DFT (r2SCAN) predicts that a (0001) slab of beta-Si3N4 (Si3N4-terminated, with Si3N4 beneath) has a calculated E_gap at the surface of 2.80 eV.